Calculated properties

cleavage of SiH2Cl2* into SiHCl2* + H* on a CoSi2(111) slab terminated by Si and pre-covered by 1.3 diisopropylacetamidinate per nm², 1.49 nm² cell, iPr-amd: N,N'-diisopropylacetamidinate by rev-vdW-DF2 => d_TS(Si-H), breaking bond 1.62 Å, ν‡ (magnitude of the imaginary frequency, fixed slab) 328 cm⁻¹, Bader charge on the adsorbate in the transition state (net) -0.39 e, zero-point vibrational energy correction to the forward reaction barrier -0.12 eV